First-principles data

## SiOCH, modeled as methylated amorphous SiO₂ with 2.8 Si-CH₃ and 1.4 OH per nm², reaction [C4H12NSi]* + Ru(PhEt)(Et-chd) → [C4H12NSi]Ru(PhEt)* + Et-chd (Ru(PhEt)(Et-chd) = (1-ethyl-1,4-cyclohexadiene)(ethylbenzene)ruthenium) at a full inhibitor layer of bis(dimethylamino)dimethylsilane (bound by SiMe2(NMe2)2 + H* → SiC4H12N* + C2H7N; 0.7 per nm²), 1.45 nm² supercell, gas pressure 10 Pa
transition-state theory on HSE06-D3(BJ)//r2SCAN+rVV10 results
remark: not checked against measurements; from a constrained structure, not a true saddle; one patch of a glass that a learned potential made; the slab may have a lower form; with estimated vibrations
log10(k/s⁻¹) from the adsorbed state at 250 °C: -15.4